First-principles data

| crystal | space group | method | result | observed |
|---|---|---|---|---|
| Au2 Mn2 Ti1 | I4/mmm, No. 139 | r²SCAN | calculated density 11.22 g/cm^3; signed distance to the hull of all other phases (positive above) 57 meV per atom; energy of cohesion 3.94 eV/atom; DOS at the Fermi level 0.54 per eV per atom | - |
| K1 Li2 Te2 | I4/mmm, No. 139 | PBE | calculated density 3.59 g/cm^3; signed distance to the hull of all other phases (positive above) 85 meV per atom; energy of cohesion 2.68 eV/atom; DOS at the Fermi level 0.56 per eV per atom | - |
| Nb1 Ni1 Se2 | P63/mmc, No. 194 | PBE | calculated density 7.54 g/cm^3; signed distance to the hull of all other phases (positive above) 165 meV per atom; energy of cohesion 4.75 eV/atom; DOS at the Fermi level 0.39 per eV per atom | - |
| delafossite AgCrO2 | R-3m | PBE | calculated density 6.57 g/cm^3; signed distance to the hull of all other phases (positive above) 91 meV per atom; energy of cohesion 4.56 eV/atom | density = 6.63 g/cm³ (delafossite type) |
| Au3 Lu1 Te3 | R-3c, No. 167 | r2SCAN+rVV10 | calculated density 10.16 g/cm^3; signed distance to the hull of all other phases (positive above) 224 meV per atom; energy of cohesion 3.73 eV/atom | - |
| H1 Li1 O1 | Ama2, No. 40 | r2SCAN+rVV10 | calculated density 1.75 g/cm^3; signed distance to the hull of all other phases (positive above) -73 meV per atom; energy of cohesion 3.94 eV/atom | H1 Li1 O1 (P4/nmm): density = 1.46 g/cm³, cohesive energy = 266.48 kcal/mol (single crystal, atomization enthalpy at 298.15 K) |
| Na6BiH2Cl | Pmn21 | r2SCAN+rVV10 | calculated density 3.11 g/cm^3; signed distance to the hull of all other phases (positive above) 52 meV per atom; energy of cohesion 2.23 eV/atom | - |
| Hg1 Rb2 Te2 | Ibam, No. 72 | r2SCAN+rVV10 | calculated density 4.67 g/cm^3; energy of cohesion 2.32 eV/atom | - |
| Li2GeO3 | C2/c | r²SCAN | calculated density 4.58 g/cm^3; energy of cohesion 4.67 eV/atom | Li2GeO3 (Cmc21): density = 3.53 g/cm³ (294 K) |
| Al1 B1 O8 P2 | C2, No. 5 | r²SCAN | calculated density 2.69 g/cm^3; signed distance to the hull of all other phases (positive above) 33 meV per atom; energy of cohesion 5.91 eV/atom | - |
| Na3Sr2Bi5Ni2O18 | Cm | r2SCAN+U | calculated density 6.45 g/cm^3; signed distance to the hull of all other phases (positive above) 45 meV per atom; DOS at the Fermi level 0.11 per eV per atom | - |
| Co1 O2 | Pnma, No. 62 | r²SCAN | calculated density 5.52 g/cm^3; energy of cohesion 4.57 eV/atom; DOS at the Fermi level 0.069 per eV per atom | - |